Simulation summary

According to the RPA on formation and cohesion (on r²SCAN's orbitals), ZrNiIr (P63/mmc) has a RPA cohesive energy of 6.52 eV per atom.
At the the RPA on formation and cohesion (on r²SCAN's orbitals) level, Ba3SiO5 (I4/mcm) shows a RPA cohesive energy of 5.65 eV per atom and a RPA formation energy of -3.19 eV per atom.
According to the RPA on formation and cohesion (on r²SCAN's orbitals), AlZn4Ag5 (P4/mmm) has a RPA cohesive energy of 2.19 eV per atom and a RPA formation energy of -0.06 eV per atom.
At the the RPA on formation and cohesion (on r²SCAN's orbitals) level, Hf3ZrO (Cm) shows a RPA cohesive energy of 6.60 eV per atom.
According to the RPA on formation and cohesion (on r²SCAN's orbitals), ZnSr4 (I4/mmm) has a RPA cohesive energy of 1.50 eV per atom and a RPA formation energy of -0.051 eV per atom.
According to the RPA on formation and cohesion (on r²SCAN's orbitals), double perovskite TaScSr2O6 (P21/c) has a RPA cohesive energy of 6.48 eV per atom and a RPA formation energy of -3.50 eV per atom.
At the the RPA on formation and cohesion (on r²SCAN's orbitals) level, Cu3GaS4 (I-42m) shows a RPA cohesive energy of 3.39 eV per atom and a RPA formation energy of -0.46 eV per atom.
At the the RPA on formation and cohesion (on r²SCAN's orbitals) level, Hf2ZnAl3 (R-3m) shows a RPA cohesive energy of 4.32 eV per atom and a RPA formation energy of -0.41 eV per atom.
As measured, Ca2SiO4 (P21/c) has a formation enthalpy of -2255 kJ/mol, or -3.339 eV/atom (β (larnite), 298.15 K). At the the RPA on formation and cohesion (on r²SCAN's orbitals) level, larnite (Ca2SiO4) shows a RPA cohesive energy of 5.83 eV per atom and a RPA formation energy of -3.34 eV per atom.
When SeO2 (P42/mbc) is measured, the formation enthalpy is -230 kJ/mol (298 K). At the the RPA on formation and cohesion (on r²SCAN's orbitals) level, SeO2 (P42/mbc) shows a RPA cohesive energy of 3.18 eV per atom and a RPA formation energy of -0.75 eV per atom.
At the the RPA on formation and cohesion (on r²SCAN's orbitals) level, TaLiO2 (P63/mmc) shows a RPA cohesive energy of 6.18 eV per atom and a RPA formation energy of -2.574 eV per atom.
At the the RPA on formation and cohesion (on r²SCAN's orbitals) level, zinc blende BiGa shows a RPA cohesive energy of 2.62 eV per atom and a RPA formation energy of 0.00 eV per atom.